Calculated properties

We ran LAK + Landauer transport on Si at the Σ5 (310)[001] symmetric tilt grain boundary in fcc Al (substituting for Al, 3.96 solute atoms per nm²) (remark: the same calculation in r2SCAN missed its lab check on pure metals' clean boundaries; may not be converged) and found that its added area-specific resistance vs. the undoped boundary is 0.029 fΩ m², its resistance–area product (RA) is 0.379 fΩ m², its mean electron reflectivity is 34.8 % and its specific Landauer conductance (per unit area) is 0.9192 ×10¹⁵ S/m². When the gas-phase dissociative electron attachment e⁻ + MoClBr2 → MoClBr⁻ + Br is calculated with B2GP-PLYP-D3(BJ)//ωB97X-D3(BJ) (remark: not checked against measurements), the 0 K thermochemical threshold energy is 0.96 eV. When a surface Ru atom (bonded to O and 9 Ru, and to 2 C of the adsorbate; 0.9 Å below the adsorbate-free surface's top heavy atom) beside the adsorbed product of the step Ru(dmbd)(CO)3 → C9H9O3Ru* + H* (Ru(dmbd)(CO)3 dissociates at a C-H bond of one of the diene's methyls; dmbd = 2,3-dimethylbutadiene) on Ru(0001) surface with a 1/4 ML p(2×2) oxygen adlayer in hcp hollow sites (adsorbed at an areal density of 0.99/nm²) is calculated with r²SCAN ΔSCF on r²SCAN+rVV10 geometries (remark: its lab check passed, but had no case like this; the product may have lower forms), the BE(Ru 3d5/2) relative to the Fermi edge with single-line experimental calibration is 280.18 eV, the Ru 3d5/2 binding energy shift relative to the substrate peak is 0.18 eV, the Ru 3d5/2 CLS in the initial-state approximation, relative to the substrate peak is 0.23 eV and the core-hole screening contribution to the Ru 3d5/2 BE shift relative to the substrate signal is -0.05 eV. When an O atom (bonded to 1 In and 2 Ga at 1.83 to 2.10 Å) (the lower in coupling of 2 such) in reduced-density amorphous InGaZnO4 (ρ = 4.75 g cm⁻³) (defect-free, melt-quenched sample 6) is calculated with r²SCAN with semicore states (remark: such values missed their lab check; a learned potential made the glass), the NQCC C_Q for ¹⁷O is 4.64 MHz.